Calculated properties

According to HSE06, Al4Ga3InN8 [P3m1] (+2.25% uniaxial strain along [0001]) has a theoretical band gap of 2.4 eV.
At the HISS level, FeMn4Ni4Pt [P4mm] (-0.8% biaxial strain in the (001) plane) shows a theoretical band gap of 0.0 eV.